Calculated properties

A vacancy on the O sublattice in monoclinic HfO₂ in No. 14 (4-fold Hf-coordinated O site, mean distance 2.20 Å, total magnetic moment 0 μB for q = 0 and 1 μB for q = -1) was studied in DD-r²SCAN (remark: such values missed their lab check), where its vertical excitation energy from the defect level to the CBM, initial charge state -1 equals 1.60 eV.
Within r2SCAN, a P-for-Si substitution in low quartz (SiO₂) (μ_tot(q = 0) = 1 μB, μ_tot(q = -1) = 0 μB, q = 0 in a metastable atomic configuration) (remark: one charge is never the lowest (negative U); such energies were too low in their lab check) is found to have a vertical excitation energy from the defect level to the CBM, initial charge state -1 of 5.29 eV and an E_em for hole capture at q = -1 (vertical, if radiative) of 1.32 eV.